Calculations on monoclinic TiNb4 (C2/m) with SG4 yield a cell volume per atom of 17.3 Å³ per atom. With OFR2, we obtain for hexagonal ScHfC2 (P63/mmc) a density of electronic states g(E) within roughly 0.2 eV on either side of the Fermi level of 0.478 states/eV per atom. Calculations on InTiAl2Sb4 (I-4) with PET-OMat-S (machine-learned potential) yield a cell volume per atom of 32.2 Å³ per atom. Calculations on Ge6SSeTe4 (P3m1) with rVV10 yield a cell volume per atom of 27.2 Å³ per atom. With SevenNet-l3i5 (machine-learned potential), we obtain for MgHg2Cd3S3Te3 (P31m) a Hill-averaged shear modulus G_H of 13.02 GPa, an E_VRH of 35.22 GPa, a highest Gamma-point phonon wavenumber of the calculated cell of 319.2 cm^-1, an enthalpy of mixing ΔH_mix from the P3m1 end members MgCdSTe and HgCdSTe of -0.819 meV/atom, a Poisson's ratio (Voigt–Reuss–Hill average) of 0.353 and a polycrystalline P-wave velocity of 3.203 km s⁻¹. Calculations on GaSnSe3 (P-31m) with PBEsol+D3(BJ) yield a density of electronic states g(E) within roughly 0.2 eV on either side of the Fermi level of 0.068 states/eV per atom. Calculations on monoclinic InSe (C2/m) with HSE06+D3(BJ) yield a cell volume per atom of 28.3 Å³ per atom. Calculations on tetragonal Ni3Zn (P4/mmm) with PBEsol+DMFT yield a largest long-lived d-shell local moment in the paramagnetic state of 0.291 Bohr magnetons, a max. instantaneous d moment of 1.030 Bohr magnetons and a mass enhancement factor of 1.987. With HSE06, we obtain for orthorhombic Nb5Mo (Cmmm) (uniaxial strain ∥ [010]: -1.2%) a calculated E_gap of 0.00 eV. Calculations on rhombohedral In2B5P3As4 (R3m) with r²SCAN+D4 (remark: doubtful: it includes the strain energy of another functional's geometry) yield an E_f of 0.02 eV/atom. With r2SCAN, we obtain for Ir5Cd (P4/mmm) (on the lattice of Pt5Cd) a calculated E_gap of 0.00 eV. Calculations on rhombohedral AuBiS2 (R-3m) (ε_biax = +1.5% in the (0001) plane, all other strains zero) with PET-OMat-S (machine-learned potential) (remark: without LO-TO splitting) yield a maximum zone-center phonon frequency (no LO-TO splitting) of 362 cm^-1.